Formula  Space group  Case  Functional  Result
Li2HgBr4  I-4  -  HSE06  E_f -1.3 eV per atom
Mg2Sc2Cu  I4/mmm, #139  (110) facet, 4.6 Å film  r2SCAN  electronic density of states near the Fermi level (within about 0.2 eV) 0.908 states/eV per atom